DFT results

compound & symmetry & functional & worst-axis ρ_0λ [×10⁻¹⁶ Ω m²] \\
\hline
Ta6Fe7 & R-3m & r2SCAN meta-GGA & 57.2 \\
orthorhombic AgPd4Cr & Pmmm, orthorhombic & r2SCAN meta-GGA & 16.1 \\